Q: What does r²SCAN give for Si substituting for Co at the coincidence interface of B20 CoSi(001) with bcc Ta(110) (one antisite atom per 1.15 nm², matched at 6:15 surface cells, rotated by 1°, Ta strained by 2.7% and -3.2%) (remark: not checked against measurements; an idealized interface, with no sites tried inside the Ta; r2SCAN probably overstates its magnetism; the host has moments that may be an artifact; the interface was relaxed in a higher electronic state; the conductor would break within itself first)?
A: The free-surface segregation energy from a substitutional site in bulk CoSi (negative if bound) (antisite atom on the CoSi fracture surface) is -2.14 eV.

Task: estimate the r²SCAN result for chlorine substituting for silicon at the coincidence interface of B20-structure CoSi(001) with ruthenium (0001) (solute coverage 1 atom per 0.96 nm², 5:15 coincidence cell, 11.6° rotation, Ru strained 2.5% and -1.4%) (remark: not checked against measurements; an idealized interface, with no sites tried inside the Ru; r2SCAN probably overstates its magnetism; may not be fully relaxed; the host has moments that may be an artifact; the interface was relaxed in a higher electronic state; the conductor would break within itself first).
Answer: free-surface segregation energy from a substitutional site in bulk CoSi (negative if bound) (solute on the CoSi fracture surface) -5.33 eV